Computed values

With r²SCAN, we obtain for a neutral vacant gallium site (site 5 of 6) in Ga6P5Sb (No. 156) (48-atom simulation cell) (remark: doubtful: the moment doesn't fit the electron count, so bands are partly filled on this k-mesh) a M_tot per cell of 0.556 μ_B and a largest local spin magnetic moment μ_spin of 0.051 μ_B.
Calculations on Au substituting for Ta (site 1 of 2) in 4Hb-TaSe2 (P63/mmc) (25% Au) with MS-PBEl yield a N(E) within ~0.4 eV of E_F of 0.625 states/eV per atom.
With r²SCAN, we obtain for Al substituting for Ge (site 1 of 3) in Ge5Si7 (P2) (1 in 10) a unit-cell parameter a of 5.523 Å, a b lattice parameter of 5.536 Å, a length of lattice vector c of 8.781 Å, a mean dopant–neighbour distance over the 4 closest atoms of 2.445 Å and a change in cell volume per atom of 0.566 %.
With vdW-DF3-opt1, we obtain for a sheet of GaSnTe (R-3m) (2 layers) a cleavage energy E_cl of 0.27 J m-2.
With PBEsol, we obtain for the (1 1 0) surface of Ti4WRu3 (No. 123) (6.5-Å-thick slab) a N(E) within ~0.2 eV of E_F of 1.107 states/eV per atom.
With BLYP, we obtain for the (11-20) surface of Ca2H3Br (No. 164) (11.6-Å-thick slab) (remark: doubtful: it includes the strain energy of another functional's geometry) a γ_surf of 0.35 J m-2.
With HSE06, we obtain for a phosphorus atom occupying an oxygen lattice site (site 1 of 5) in monoclinic InVO4 (No. 12) (site fraction 1/32) a computed maximum bandgap in the neighbourhood of the Fermi energy of 2.129 eV, a computed energy gap between occupied and unoccupied states of 1.396 eV, a M_tot per cell of 1 μ_B and a largest local spin magnetic moment μ_spin of 0.384 μ_B.
Calculations on Ca2CuAl3 (No. 194) with r²SCAN yield a ΔE_f of -0.33 eV/atom.
Calculations on an arsenic atom occupying a molybdenum lattice site in A15 Mo3Ge (site fraction 1/24) with vdW-DF-cx yield a N(E) within ~0.4 eV of E_F of 0.509 states/eV per atom.
With r2SCAN-L, we obtain for a hafnium atom occupying a titanium lattice site in TiPtCu4 (No. 216) (site fraction 1/4) a N(E) within ~0.4 eV of E_F of 0.485 states/eV per atom.
Calculations on Nb2Ru3In (No. 123) with r²SCAN yield an atomic volume of 16.0 Å3/atom.
Calculations on CaCo2SiGe (I4mm) with r²SCAN yield a N(E) within ~0.4 eV of E_F of 0.442 states/eV per atom.
Calculations on a neutral vacant nickel site in Zr2Pd3NiAl2 (No. 156) (32 atoms per supercell, pure elements as reference) with SCAN+rVV10 (remark: doubtful: it includes the strain energy of another functional's geometry) yield a formation energy E_f of 2.13 eV.
With PBEsol, we obtain for neutral boron in an interstitial position in Mg2IrCu3 (No. 166) (24-atom simulation cell) a N(E) within ~0.4 eV of E_F of 0.354 states/eV per atom.
With PBEsol, we obtain for Ba3Pd2Cu2 (C2/m) (remark: without LO-TO splitting) a highest phonon wavenumber at q = 0 (without LO–TO splitting) of 171 cm⁻¹.
Calculations on a phosphorus atom occupying a sulfur lattice site (site 2 of 2) in SeS (No. 19) (site fraction 1/16) with vdW-DF-C09 (remark: doubtful: it includes the strain energy of another functional's geometry) yield a substitution energy E_sub of 0.84 eV.